DFT results

At the PBEsol on HSE06 geometries level, a substitutional Mn impurity at the Zn site (Mn_Zn) in B4 ZnO (charge 0, spin 5/2, about C3v symmetry, nucleus: Zn with 4 O at 1.97 to 1.98 Å, 3.22 Å from the atom with the most spin, mean of 3 alike) shows a quadrupole coupling constant of ⁶⁷Zn of 2.43 MHz and an integrated spin magnetization in the atom's Voronoi volume of 0.006 electrons.